Calculated properties

[DFT (r2SCAN)] amorphous InGaZnO4 (cooled at 270 K/ps), O atom (bonded to 3 In and 1 Zn; 3.13 Å from the defect) at an O vacancy (charge 0; the missing O was bonded to 2 In and 2 Zn; nearest metals Zn at 1.5 Å, Zn at 1.9 Å, In at 1.9 Å, In at 2.4 Å and Ga at 3.5 Å) (remark: not checked against measurements; a learned potential made the glass; with the core hole its sign may differ): O 1s BE shift (initial state only) vs. mean O BE of the defect-free film = 0.13 eV, defect-induced initial-state shift in the O 1s binding energy of the same atom = -0.04 eV